crystal  system  theory  remark  result
threefold-coordinated Si atom with one dangling bond and three O neighbours, near the interface between SiO2 and Si(110)  4.3 Å into the amorphous SiO2 from interface 2, total charge 0, reaction: Si• + H2 → Si-H + H  HISS  one path at one site in one model; the reactants have a lower arrangement; the same calculation in HSE06 missed its lab check  E_IS relative to neutral DB + H2(g) 0.34 eV
SiO2 on strained Si0.5Ge0.5(001), lattice-matched in-plane to Si  Si dangling bond (backed by two Si and one Ge, a model of the Pb1 centre) near the interface, 1.0 Å into the Si0.5Ge0.5 from interface 1, total charge 0, reaction: Si• + H2 → Si-H + H  r2SCAN  one path at one site in one model; the same calculation in HSE06 missed its lab check  E_IS relative to neutral DB + H2(g) 0.11 eV; E_TS − E(DB⁰) − E(H2, gas) 1.34 eV; final-state energy on the reaction path, measured from the unreacted neutral dangling bond and isolated H2 1.26 eV; E(separated products) − E(separated reactants) 1.34 eV
•C≡Si3 defect near the interface of SiO2 on polar-face 4H-SiC in model 3  0.8 Å into the 4H-SiC from interface 2, the C face, (000-1), of 4H-SiC against SiO2, total charge 0, reaction: C• + H2 → C-H + H  r2SCAN  one path at one site in one model; the same calculation in HSE06 missed its lab check  E_IS relative to neutral DB + H2(g) 0.20 eV; E_TS − E(DB⁰) − E(H2, gas) 0.82 eV; final-state energy on the reaction path, measured from the unreacted neutral dangling bond and isolated H2 0.34 eV; E(separated products) − E(separated reactants) 0.35 eV
a Si dangling bond (backed by three Si) near the interface of HfO2 on Si(001)  0.7 Å into the Si from interface 2, the lower (001) face of Si against HfO2, total charge 0, reaction: Si• + H2 → Si-H + H  HSE06  one path at one site in one model; the bonds that change differ from those named; the released atom ends up bonded, not free; this method missed its lab check  E_IS relative to neutral DB + H2(g) 0.07 eV; E_TS − E(DB⁰) − E(H2, gas) 0.91 eV; final-state energy on the reaction path, measured from the unreacted neutral dangling bond and isolated H2 0.04 eV; E(separated products) − E(separated reactants) 1.11 eV